formula  space group  case  functional  result
γ-Ca2GeO4  -  (100) surface plane  band alignment in G0W0 (on r²SCAN's bands)  ionization energy (G0W0) 6.52 eV; depth of the G0W0 conduction band minimum below the vacuum level at the most stable surface -0.02 eV
Ag2GaTe3  Cc, No. 9  -  HSE06  calculated band gap E_g 0.0 eV
Ga5Ni3Sc2  Cmc21, No. 36  -  r2SCAN  net magnetic moment μ 0.0 μB/atom
Ge3TaTi4  I4/mcm, No. 140  -  r2SCAN  net magnetic moment μ 0.0 μB/atom